Simulation summary

We ran r2SCAN meta-GGA on the (10-10) surface of Mg3VRh4 in R-3m (6.2 Å film) and found that its electronic DOS in a window of about ±0.2 eV centered on the Fermi energy is 0.581 states/eV per atom.
When a (112̄0)-oriented YSc₂S₃ surface in P3̄m1 (5.6 Å slab) is calculated with DFT-LDA, the electronic DOS in a window of about ±0.2 eV centered on the Fermi energy is 0.653 states/eV per atom.